Calculated properties

## amorphous mixed oxide of indium, gallium and zinc in the atomic proportions 2:3:1, O atom (bonded to 2 In and 1 Ga; to 2 In and 2 Ga without the defect; 2.13 Å from the defect) at an O vacancy holding one H (charge +1; as H on metal; the missing O was bonded to 1 In, 1 Ga and 2 Zn; nearest metals Zn at 1.9 Å, Zn at 2.0 Å, Ga at 2.1 Å, In at 2.4 Å and In at 3.3 Å)
LAK on r²SCAN geometries results
remark: such values missed their lab check; a learned potential made the glass; the sign means little, as η is near 1
quadrupole coupling C_Q of ¹⁷O: -3.64 MHz

## amorphous Ga-Zn-O with Ga:Zn = 1:1, O atom (bonded to 1 Ga and 3 Zn; to 4 Zn without the defect; 2.68 Å from the defect) at an O vacancy with one H 2.2 Å away (charge -1; as H on metal; the missing O was bonded to 1 Ga and 3 Zn; the metals nearest to the vacant site are Ga at 1.5 Å, Zn at 1.7 Å, Zn at 1.8 Å, Zn at 2.0 Å and Ga at 3.3 Å)
HSE06 on r²SCAN geometries results
remark: such values missed their lab check; a learned potential made the glass; metals trap two of the electrons
quadrupole coupling C_Q of ¹⁷O: 1.75 MHz

## amorphous mixed oxide of indium, gallium and zinc in the atomic proportions 3:2:1, O atom (bonded to 1 In, 1 Ga and 1 Zn; 2.75 Å from the defect) at an O vacancy holding one H (charge +1; as H on metal; the missing O was bonded to 2 In, 1 Ga and 1 Zn; nearest metals In at 2.0 Å, In at 2.1 Å, Ga at 2.7 Å, Zn at 2.9 Å and Zn at 3.0 Å)
HSE06 on r²SCAN geometries results
remark: such values missed their lab check; a learned potential made the glass
quadrupole coupling C_Q of ¹⁷O: 4.83 MHz

## amorphous In-Ga-Zn oxide (In:Ga:Zn = 2:1:3), O atom (bonded to 1 In and 3 Zn at 1.89 to 2.11 Å), defect-free, quenched sample 4
r²SCAN with semicore states results
remark: such values missed their lab check; a learned potential made the glass
quadrupole coupling C_Q of ¹⁷O: 2.30 MHz

## amorphous Ga-Zn-O with Ga:Zn = 2:1, O atom (bonded to 2 Ga and 1 Zn; 2.95 Å from the defect) at an O vacancy (charge 0; the missing O was bonded to 2 Ga and 1 Zn; nearest metals Ga at 1.5 Å, Ga at 1.6 Å, Zn at 3.3 Å, Ga at 3.3 Å and Ga at 3.5 Å)
LAK on r²SCAN geometries results
remark: such values missed their lab check; a learned potential made the glass
quadrupole coupling C_Q of ¹⁷O: 3.56 MHz

## amorphous InGaZnO4 of low density (4.75 g/cm³), O atom (neighbours Zn at 1.89 Å (which has 3 O), Zn at 1.96 Å (4 O), Zn at 2.00 Å (4 O), Zn at 2.04 Å (4 O); 2.74 Å from the defect) at an O vacancy (charge +2; the missing O was bonded to 1 In and 3 Zn; nearest metals Zn at 2.0 Å, Zn at 2.5 Å, In at 2.5 Å, Zn at 2.9 Å and Zn at 3.2 Å)
r²SCAN results
remark: such values missed their lab check; a learned potential made the glass
quadrupole coupling C_Q of ¹⁷O: 2.31 MHz
field-gradient asymmetry η: 0.48

## amorphous In-Zn-O with In:Zn = 5:1, O atom (bonded to 4 In; 3.92 Å from the defect) at an O vacancy holding two H (charge +2; as one H on metal and a hydroxyl; the missing O was bonded to 2 In and 1 Zn; nearest metals Zn at 1.9 Å, In at 2.3 Å, In at 2.5 Å, Zn at 2.7 Å and In at 3.4 Å)
LAK on r²SCAN geometries results
remark: such values missed their lab check; a learned potential made the glass
quadrupole coupling C_Q of ¹⁷O: -1.75 MHz

## amorphous In-Ga-O with In:Ga = 1:2, O atom (bonded to 2 In and 2 Ga at 1.86 to 2.55 Å), pristine, quenched model 8
r²SCAN with semicore states results
remark: such values missed their lab check; a learned potential made the glass
quadrupole coupling C_Q of ¹⁷O: 4.05 MHz

## amorphous In-Ga oxide (In:Ga = 2:1), O atom (bonded to 2 In and 1 Ga; 2.93 Å from the defect) at an O vacancy holding one H (charge -1; as H on metal; the missing O was bonded to 2 In and 1 Ga; nearest metals Ga at 1.5 Å, In at 2.0 Å, In at 2.6 Å, In at 3.2 Å and Ga at 3.2 Å)
r²SCAN results
remark: such values missed their lab check; a learned potential made the glass; it may ionize in a larger cell; metals trap two of the electrons, and in HSE06 such forms are almost never as stable as charge +1
quadrupole coupling C_Q of ¹⁷O: 5.89 MHz
field-gradient asymmetry η: 0.16

## amorphous In-Ga-O with In:Ga = 3:1, O atom (bonded to 3 In and 1 Ga; 3.52 Å from the defect) at an O vacancy holding one H (charge +1; as H on metal; the missing O was bonded to 3 In and 1 Ga; nearest metals Ga at 2.0 Å, In at 2.1 Å, In at 2.2 Å, In at 2.4 Å and In at 3.6 Å)
LAK on r²SCAN geometries results
remark: such values missed their lab check; a learned potential made the glass
quadrupole coupling C_Q of ¹⁷O: -2.21 MHz

## amorphous mixed oxide of indium, gallium and zinc in the atomic proportions 3:1:1, O atom (bonded to 3 In and 1 Zn; 3.58 Å from the defect) at an O vacancy (charge 0; the missing O was bonded to 2 In and 2 Zn; nearest metals Zn at 1.6 Å, Zn at 1.8 Å, In at 1.8 Å, In at 2.5 Å and Zn at 3.7 Å)
HSE06 on r²SCAN geometries results
remark: such values missed their lab check; a learned potential made the glass
quadrupole coupling C_Q of ¹⁷O: -1.93 MHz

## amorphous In-Ga-Zn oxide (In:Ga:Zn = 5:1:3), O atom (bonded to 2 Ga and 1 Zn; 3.56 Å from the defect) at an O vacancy (charge 0; the missing O was bonded to 2 In, 1 Ga and 1 Zn; nearest metals In at 1.7 Å, In at 1.9 Å, Zn at 2.6 Å, Ga at 3.2 Å and Ga at 3.3 Å)
LAK on r²SCAN geometries results
remark: such values missed their lab check; a learned potential made the glass
quadrupole coupling C_Q of ¹⁷O: -4.30 MHz

## amorphous mixed oxide of indium, gallium and zinc in the atomic proportions 1:3:2, O atom (bonded to 1 In, 1 Ga and 2 Zn; 2.87 Å from the defect) at an O vacancy holding one H (charge +1; as H on metal; the missing O was bonded to 2 Ga and 2 Zn; nearest metals Zn at 1.7 Å, Ga at 1.9 Å, Ga at 2.3 Å, Zn at 2.4 Å and Ga at 3.4 Å)
HSE06 on r²SCAN geometries results
remark: such values missed their lab check; a learned potential made the glass
quadrupole coupling C_Q of ¹⁷O: -2.60 MHz

## amorphous mixed oxide of indium, gallium and zinc in the atomic proportions 1:4:1, O atom (bonded to 3 Ga at 1.86 to 1.91 Å), pristine, quenched model 7
LAK on r²SCAN geometries results
remark: such values missed their lab check; a learned potential made the glass
quadrupole coupling C_Q of ¹⁷O: 3.92 MHz

## amorphous In-Zn-O with In:Zn = 2:1, O atom (bonded to 3 In at 2.06 to 2.15 Å), pristine, quenched model 7
LAK on r²SCAN geometries results
remark: such values missed their lab check; a learned potential made the glass
quadrupole coupling C_Q of ¹⁷O: 3.70 MHz

## amorphous Ga-Zn-O with Ga:Zn = 5:1, O atom (bonded to 3 Ga; 3.68 Å from the defect) at an O vacancy with one H 2.9 Å away (charge -1; as H on metal; the missing O was bonded to 3 Ga; the metals nearest to the vacant site are Ga at 1.6 Å, Ga at 1.6 Å, Ga at 2.1 Å, Ga at 3.4 Å and Ga at 3.4 Å)
r²SCAN results
remark: such values missed their lab check; a learned potential made the glass; metals trap two of the electrons
quadrupole coupling C_Q of ¹⁷O: 5.72 MHz
field-gradient asymmetry η: 0.12

## amorphous Ga-Zn oxide (Ga:Zn = 1:2), O atom (bonded to 1 Ga and 3 Zn at 1.84 to 2.14 Å), defect-free, quenched sample 4
LAK on r²SCAN geometries results
remark: such values missed their lab check; a learned potential made the glass
quadrupole coupling C_Q of ¹⁷O: -1.49 MHz

## amorphous Ga-Zn-O with Ga:Zn = 1:5, O atom (bonded to 4 Zn; 3.23 Å from the defect) at an O vacancy with one H 2.3 Å away (charge -1; as H on metal; the missing O was bonded to 1 Ga and 3 Zn; the metals nearest to the vacant site are Zn at 1.3 Å, Ga at 1.5 Å, Zn at 2.0 Å, Zn at 2.4 Å and Zn at 3.5 Å)
r²SCAN results
remark: such values missed their lab check; a learned potential made the glass; metals trap two of the electrons, and in HSE06 such forms are almost never as stable as charge +1; the sign means little, as η is near 1
quadrupole coupling C_Q of ¹⁷O: -1.71 MHz
field-gradient asymmetry η: 0.92

## amorphous In-Ga-Zn oxide (In:Ga:Zn = 1:1:2), O atom (bonded to 2 Ga and 1 Zn at 1.85 to 2.06 Å), defect-free, quenched sample 7
r²SCAN with semicore states results
remark: such values missed their lab check; a learned potential made the glass
quadrupole coupling C_Q of ¹⁷O: 4.39 MHz

## amorphous In-Zn-O with In:Zn = 1:2, O atom (bonded to 1 In and 3 Zn; 2.83 Å from the defect) at interstitial H (charge -1; as a hydroxyl; nearest metals Zn at 2.2 Å, Zn at 2.2 Å, Zn at 2.6 Å, In at 2.7 Å and In at 2.9 Å)
LAK on r²SCAN geometries results
remark: such values missed their lab check; a learned potential made the glass; it may ionize in a larger cell; metals trap two of the electrons, and in HSE06 such forms are almost never as stable as charge +1
quadrupole coupling C_Q of ¹⁷O: -0.81 MHz

## amorphous In-Ga-Zn oxide (In:Ga:Zn = 1:3:6), O atom (bonded to 1 Ga and 3 Zn; 3.16 Å from the defect) at an O vacancy holding one H (charge +1; as H on metal; the missing O was bonded to 4 Zn; nearest metals Zn at 1.8 Å, Zn at 2.1 Å, Zn at 2.7 Å, Zn at 2.8 Å and Ga at 3.5 Å)
r²SCAN results
remark: such values missed their lab check; a learned potential made the glass
quadrupole coupling C_Q of ¹⁷O: 0.90 MHz
field-gradient asymmetry η: 0.66

## amorphous mixed oxide of indium, gallium and zinc in the atomic proportions 5:1:6, O atom (bonded to 2 In and 1 Zn; 3.10 Å from the defect) at an O vacancy with one H 2.5 Å away (charge -1; as H on metal; the missing O was bonded to 3 In; the metals nearest to the vacant site are In at 1.9 Å, In at 2.2 Å, In at 2.4 Å, In at 2.5 Å and Ga at 3.6 Å)
LAK on r²SCAN geometries results
remark: such values missed their lab check; a learned potential made the glass; it may ionize in a larger cell; metals trap two of the electrons, and in HSE06 such forms are almost never as stable as charge +1; includes a lasting rearrangement of the glass
quadrupole coupling C_Q of ¹⁷O: 4.57 MHz

## amorphous In-Zn oxide (In:Zn = 1:1), O atom (bonded to 3 In and 2 Zn at 2.09 to 2.32 Å), defect-free, quenched sample 6
LAK on r²SCAN geometries results
remark: such values missed their lab check; a learned potential made the glass
quadrupole coupling C_Q of ¹⁷O: 0.98 MHz

## amorphous In-Ga-O with In:Ga = 1:5, O atom (bonded to 3 Ga; 2.73 Å from the defect) at an O vacancy holding two H (charge +2; as one H on metal and a hydroxyl; the missing O was bonded to 1 In and 2 Ga; nearest metals Ga at 1.8 Å, Ga at 1.9 Å, In at 2.3 Å, Ga at 3.1 Å and Ga at 3.3 Å)
r²SCAN results
remark: such values missed their lab check; a learned potential made the glass
quadrupole coupling C_Q of ¹⁷O: 4.57 MHz
field-gradient asymmetry η: 0.47